| Crystal | Case | Method | Remark | Electron affinity (EA) [eV] |
|---|---|---|---|---|
| Sb2Te3 | sheet, -3% biaxial strain in its plane | PBE+D3(BJ) | - | 3.65 |
| Bi2 Cd1 Te4 | two-dimensional structure | HSE06 | - | 4.35 |
| Mg1 O2 Sn1 | two-dimensional structure, same cell size and shape as SnCdO2 | HSE06@PBE | doubtful | 1.77 |
| As2 Bi2 Se1 Te5 | two-dimensional structure | rSCAN | doubtful | 4.26 |
| ordered In0.5Ga0.5Te | two-dimensional structure | r²SCAN | doubtful | 3.96 |
| gallium(II) telluride | two-dimensional structure | PBE+D3(BJ) | - | 3.80 |
| S1 Se1 Zr1 | two-dimensional structure | HSE06 | - | 4.96 |
| gallium(II) sulfide | two-dimensional structure, biaxial in-plane strain ε = +4.8% | LDA | - | 4.33 |